DFT results

Crystal, Space group, System, Method, Film refractive index at 365 nm, k_film(365 nm)
VO2(M1), -, "gap: own, wavelength: 365, period: 100, width: 30, height: 150", "r2SCAN+U, with independent particles", 3.32, 1.32
intermetallic TaW3Cu, No. 129, "gap: HSE06, wavelength: 365, period: 100, width: 30, height: 150", "r2SCAN, with independent particles", 3.20, 3.04
Ca3PrGe4, Pmm2, "gap: HSE06, wavelength: 365, period: 100, width: 30, height: 150", "r2SCAN, with independent particles", 2.92, 2.59
CaCoRh2O5 (calcium cobalt rhodium oxide), No. 63, "gap: own, wavelength: 365, period: 100, width: 30, height: 150", "r2SCAN+U, with independent particles", 2.85, 1.29
Fe2RuTe3Se3, No. 31, "gap: own, wavelength: 365, period: 100, width: 30, height: 150", "r2SCAN+rVV10, with independent particles", 3.74, 2.54
CuCo3O7 (copper cobalt oxide), No. 2, "gap: HSE06, wavelength: 365, period: 100, width: 30, height: 150", "r2SCAN, with independent particles", 2.50, 1.93
Li3Cd2SiAs, No. 115, "gap: HSE06, wavelength: 365, period: 100, width: 30, height: 150", "r2SCAN with the gap of HSE06, with independent particles", 3.53, 2.32
Y2Os3In, R-3m, "gap: HSE06, wavelength: 365, period: 100, width: 30, height: 150", "r2SCAN, with independent particles", 2.73, 2.64
Hf3CoRh2Bi3, Imm2, "gap: G0W0, wavelength: 365, period: 100, width: 30, height: 150", "r2SCAN with the gap of G0W0 from r2SCAN, with independent particles", 3.97, 2.81
IrV7O16 (iridium vanadium oxide), No. 65, "gap: HSE06, wavelength: 365, period: 100, width: 30, height: 250", "r2SCAN+U, with independent particles", 3.07, 1.24
ScNb3O6 (scandium niobium oxide), No. 182, "gap: HSE06, wavelength: 365, period: 100, width: 30, height: 150", "r2SCAN with the gap of HSE06, with independent particles", 3.61, 1.29
TiTaRe2, R-3m, "gap: HSE06, wavelength: 365, period: 100, width: 27, height: 150", "r2SCAN, with independent particles", 4.09, 2.72
pyrolusite (MnO2), -, "gap: G0W0, wavelength: 365, period: 100, width: 30, height: 150", "r2SCAN+U with the gap of VASP's G0W0 from r2SCAN, with independent particles", 3.68, 1.79
Ag3Ru5Te10 (silver ruthenium telluride), No. 14, "gap: HSE06, wavelength: 365, period: 100, width: 30, height: 150", "r2SCAN+rVV10, with independent particles", 3.55, 2.63
Re3CoIr, Cmcm, "gap: HSE06, wavelength: 365, period: 100, width: 30, height: 150", "r2SCAN, with independent particles", 3.79, 3.92
Sc4NbV3Ir8Sb8, No. 81, "gap: HSE06, wavelength: 365, period: 100, width: 30, height: 100", "r2SCAN with the gap of HSE06, with independent particles", 3.95, 2.38